Simulation summary

formula & case & method & remark & Bader effective charge of carbon in the ground state [e] & net Bader charge of the core-ionized carbon atom, core-hole charge included [e] & core-hole-induced increase in the adsorbate's Bader electron count (overestimates CT) & range (max − min) of C 1s shifts over like atoms in the initial-state approximation [eV] \\
\hline
hydroxylated monoclinic HfO2(001), with 7.6 bridging OH per nm² & C atom (in C7H12HfNO; bonded to 3 H and N; one of 2 alike) of the adsorbed product of the step O-Hf(C5H5)(NMe2)2* + H2O → O-Hf(C5H5)(NMe2)(OH)* + HNMe2 (earlier: HfCp(NMe2)3 binds at O-H and loses NMe2 as HNMe2), coverage 0.95 per nm² & r2SCAN on r2SCAN+rVV10 geometries & the product may have lower forms & 0.31 & -0.77 & 0.15 & 0.13 \\